First-principles data

With r2SCAN ΔSCF on r2SCAN+rVV10 geometries, we obtain for a C atom (bonded to 3 H and Si; one of 3 alike) of intact adsorbed SiMe3(NMe2) on bare (0001) face of beta-Si3N4 (adsorption density 0.67 nm⁻²) (remark: its lab check passed, but had no case like this; the surface is metastable, as it has a lower form; at best metastable, as a reacted form is lower) an EB(C 1s) (adsorbate-free surface E_vac = 0, calibrated to one experimental line) of 290.14 eV.
With rev-vdW-DF2, we obtain for decomposition of surface-bound cyclo[C(CH(CH3)2)CH2CH2CH(CH3)CHCH] to adsorbed cyclo[C(CH(CH3)2)CH2CH2C(CH3)CHCH] and adsorbed H over Ru(10-15) (remark: not checked against measurements) a ΔrE for separately adsorbed species of -0.49 eV.
Calculations on Ru at the Cu(001)/TiN(001) coincidence interface (most stable solute position, Γ = 1/0.83 atoms/nm², 13:9 interface supercell, twisted by 33.7°, TiN lattice strained 1.5% and 1.5%) with DFT-r2SCAN (remark: an idealized interface, with no sites tried inside the TiN) yield a shortest Ru-N distance from the solute of 1.99 Å, a shortest Ru-Cu distance from the solute of 2.48 Å, a shortest Ru-Ti distance from the solute of 2.73 Å, a Bader charge on the Ru solute atom of -0.22 e, a Hirshfeld-partitioned magnetic moment of solute Ru of 0.00 μ_B and a V_Vor(Ru solute) of 13.1 Å^3.
With ωB97M-V/C-PCM//B3LYP-D4, we obtain for Si-H bond oxidation by HO2⁻ in water (Si cluster model SiH(SiH3)2-H) (no further explicit waters, etchant at 1 mol/L) (remark: this method missed its lab check; with so few waters the separated reactants lie too high, so the etchant seems too reactive) a G(reactant complex) − G(separated reactants) at 25 °C of 29.1 kJ mol⁻¹ and a G_rel of the product complex (25 °C, reference: infinitely separated reactants) of -441.4 kJ mol⁻¹.
With B3LYP-D4/C-PCM with no outer waters, we obtain for [HfCl4(OH)2]²⁻(aq) (singlet state, octahedral geometry) a max. harmonic vib. freq. of 3840 cm⁻¹.
Calculations on the gas-phase dissociative electron attachment e⁻ + Si(OMe)2(OEt) → Si(OMe)(OEt) + OCH3⁻ with B2GP-PLYP-D3(BJ)//ωB97X-D3(BJ) (remark: not checked against measurements) yield a thermochemical onset at 0 K of 1.36 eV.
With RPBE at r2SCAN's lattice, we obtain for interstitial N in InGaZnO4 (P2/m) (Ga and Zn ordered in rows, charge +2, C1 symmetry, local vibrational mode: the 3rd highest of 3 found about its light atoms, mostly of atoms other than the defect's N) (remark: its lab check passed, but had no case like this; further local modes may be missing) a harmonic vibrational frequency of 737 cm⁻¹.
Calculations on SF6 on Si(100)-(2×1) where every dimer carries one OH on one atom and one H on the other, the OH always on the same side of the row (intact molecule, surface coverage 0.85 nm^-2) with r2SCAN+rVV10 (remark: at best metastable, as a reacted form is lower in r2SCAN+rVV10) yield a surface distortion energy of 0.01 eV, an adsorbate deformation energy of 0.00 eV, an E_int between the deformed adsorbate and surface of -0.27 eV and an adsorption energy contribution from nonlocal vdW correlation of -0.20 eV.
With r2SCAN+rVV10, we obtain for Sc-substituted AlN in the layered hexagonal phase, kept flat, with Sc at 8.33% cation-site occupancy (fully relaxed, single Al44Sc4N48 SQS) a CN_eff(Al) of 4.7, an average bond length of Al of 1.953 Å, a CN_eff(Sc) of 4.9, an average bond length of Sc of 2.088 Å, a CN_eff(N) of 4.7 and an average bond length of N of 1.961 Å.
Calculations on a Fe substitutional on Hf (FeHf) in monoclinic HfO2 (P21/c) (most stable configuration of each charge state) with DFT-HSE06 (remark: the supercell may bias an open shell's anisotropy; not checked against measurements) yield a change in charged-state formation energy at EF = VBM, q = -1, hydrostatic ΔV/V = -1.5% of -26 meV, a change in charged-state formation energy at EF = VBM, q = -1, hydrostatic ΔV/V = +1.5% of 39 meV, an E_form(ε_biax = -2%) − E_form(ε_biax = 0), (001) plane, q = -1, EF = EV of -73 meV, an E_form(ε_biax = +2%) − E_form(ε_biax = 0), (001) plane, q = -1, EF = EV of 57 meV, a formation energy change ΔE_form at the VBM for defect charge -1 (uniaxial stress ∥ [100], -1% strain) of 24 meV and a formation energy change ΔE_form at the VBM for defect charge -1 (uniaxial stress ∥ [100], +1% strain) of -22 meV.
Calculations on the reaction cyclo[C(CCH2)CHCHCHCH]* → cyclo[C(C)CHCHCHCH]* + CH2* on Ni-terminated δ-Ni2Si(100) (axes b < a < c) with harmonic transition-state theory on RPBE//rev-vdW-DF2 yield a log10(kf/s⁻¹) at 200 °C of -1.9, a log10(kf/s⁻¹) at 300 °C of 0.7, a log10(kf/s⁻¹) at 400 °C of 2.5, a log10(k_rev/s⁻¹) at 300 °C, per site at unit coverages of 7.1 and a log10 of the probability of reaction per surface impingement from the gas at 300 °C of -6.9.
Calculations on the reaction Ru(tmm)(CO)3 → Ru(tmm)(CO)2* + CO (Ru(tmm)(CO)3 = tricarbonyl(trimethylenemethane)ruthenium) at a full inhibitor layer of trimethoxy(propyl)silane (bound by Si(nPr)(OMe)3 + H* → SiC5H13O2* + CH4O; 2.0 per nm²), less one molecule per cell, on amorphous WO3 surface bearing 4.1 OH groups per square nanometer, a model of the native oxide on W metal (supercell area of 1.46 nm²) with optB88-vdW//r2SCAN+rVV10 (remark: not checked against measurements; a structure isn't fully relaxed; one patch of a glass that a learned potential made) yield a ΔE, separated reactants → adsorbed products of 0.66 eV.
Calculations on NbBr5 + SiH2Cl2 → NbBr4Cl + SiH2BrCl (gas-phase ligand exchange) with PBE0-D3(BJ)//ωB97X-D3(BJ) (remark: not checked against measurements) yield a ΔH‡(298 K) relative to separated reactants on the singlet surface of 62.1 kJ mol⁻¹.
Calculations on the gas-phase reaction RuCp(allyl)(CO) → Ru(allyl)(CO) + Cp with a collision-limit estimate on PBE0-D3(BJ) (remark: not checked against measurements) yield a maximum possible log10 k∞ at 200 °C, k∞ in s⁻¹ of -24.3, a maximum possible log10 k∞ at 300 °C, k∞ in s⁻¹ of -16.3 and a maximum possible log10 k∞ at 400 °C, k∞ in s⁻¹ of -10.8.
With RPBE, we obtain for Mg substituting for Cu at the Σ5 (310)[001] symmetric tilt grain boundary in θ-CuAl2 (one solute atom per 0.91 nm²) (remark: not checked against measurements) a solute-induced change in the work of separation per solute atom in the Rice-Wang model, lowest-energy site on either fracture surface (negative = embrittling) of -1.27 eV.
With a collision-limit estimate on PBE0-D3(BJ), we obtain for the gas-phase reaction TaCl4(OtBu) → TaCl4 + OtBu (remark: not checked against measurements) a maximum possible log10 k∞ at 200 °C, k∞ in s⁻¹ of -23.7, a maximum possible log10 k∞ at 300 °C, k∞ in s⁻¹ of -16.2 and a maximum possible log10 k∞ at 400 °C, k∞ in s⁻¹ of -10.9.
With r2SCAN+rVV10, we obtain for Rh^h-stacked bilayer WSe2 (AbA AbA) (biaxial strain of +4%, stacking sequence read from the bottom up, capital letters denote anions) (remark: not checked against measurements) a ΔE relative to AbA BcB stacking of 79.80 meV per unit cell and a van der Waals gap (distance between facing atomic planes) of 3.892 Å.
With RPBE//rev-vdW-DF2, we obtain for the elementary step HI* + O* → OH* + I* on TaSi2(10-12) with Si termination (remark: not checked against measurements; the surface itself rearranges) a ΔrE for separately adsorbed species of -0.70 eV.
With DFT-r2SCAN, we obtain for V_O–F complex near the a-SiO2/a-InGaZnO4 interface, model 2 (within non-crystalline InGaZnO4, 1.2 Å from interface no. 1) (remark: one site in one model; not checked against measurements) an Eb(F) at constant q = +1 (vs. free F atom, Eb > 0 means bound) of 6.12 eV.
Calculations on the gas-phase ion-pair formation e⁻ + Zr(MeCp)2Me → Zr(MeCp)Me⁺ + MeCp⁻ + e⁻ with B2GP-PLYP-D3(BJ)//ωB97X-D3(BJ) (remark: not checked against measurements) yield a thermochemical onset at 0 K of 8.87 eV.
Calculations on interstitial H in amorphous In-Ga-Zn oxide (In:Ga:Zn = 1:4:1) (mean over 5 sites with 1 In + 1 Ga around the hydroxyl's O) with DFT-HSE06 (remark: a learned potential made the glass; not checked against measurements) yield a lowest barrier for a single proton hop to another O in the +1 charge state of 0.74 eV.
Calculations on vacancy-compensated Sm-doped Pca2₁ HfO2, Sm on 12.5% of cation sites and vacancies on 3.12% of O sites (σ = 0, Hf28Sm4O62 SQS (one configuration), monodomain, direction 1 = longest axis, direction 3 = +P defined from the fluorite structure) with DFT-r2SCAN (remark: not checked against measurements) yield a piezoelectric strain constant d33 of -1.1 pm/V, a piezoelectric strain constant d31 of -1.0 pm/V, a piezoelectric strain constant d32 of -2.3 pm/V, a piezoelectric strain constant d15 of 0.6 pm/V, a piezoelectric strain constant d24 of 7.9 pm/V and a d33,f of a substrate-clamped film along the c axis of -2.20 pm/V.
Calculations on an O atom (bonded to 3 Ga; 3.00 Å from the defect) at an O vacancy holding one H (charge +1; as H on metal; the missing O was bonded to 3 Ga; nearest metals Ga at 2.0 Å, Ga at 2.2 Å, Ga at 2.7 Å, Ga at 3.0 Å and Ga at 3.3 Å) in amorphous InGaO_x (In/Ga = 1/5) with LAK on r2SCAN geometries (remark: such values missed their lab check; a learned potential made the glass; includes a lasting rearrangement of the glass) yield an oxygen-17 quadrupolar coupling C_Q of 5.12 MHz.
Calculations on interstitial C solute at the asymmetric 52.2° Σ75 (3 -4 0)/(2 -11 10) boundary in fcc Rh (rank 128 among 141 sites, lowest MLIP energy first, solute density 0.92 nm⁻²) with RPBE (remark: not checked against measurements) yield a segregation energy E_seg, referenced to the lowest-energy site in bulk Rh (negative means segregation is favorable) of 0.78 eV.